DFT results

rev-vdW-DF2 gives MoOF_ads on molybdenum (110) a shortest Mo-Mo bond length at the adsorbate/surface interface of 2.45 angstrom, a closest O(ads)–Mo(surf) contact of 2.10 angstrom, an intra-adsorbate Mo–F bond length of 1.88 angstrom and an intra-adsorbate Mo–O bond length of 2.07 angstrom.
rev-vdW-DF2 predicts that surface-bound MoO(NH3)Cl3 on (001)-oriented, Mo/N-terminated beta-phase Mo2N has a shortest Mo-Mo bond length at the adsorbate/surface interface of 2.80 angstrom, a closest Cl(ads)–Mo(surf) contact of 2.47 angstrom, a closest O(ads)–Mo(surf) contact of 1.99 angstrom, a longest Mo-Cl bond length in the adsorbate of 2.50 angstrom, an intra-adsorbate Mo–N bond length of 2.28 angstrom and an intra-adsorbate N–H bond length of 1.02 angstrom.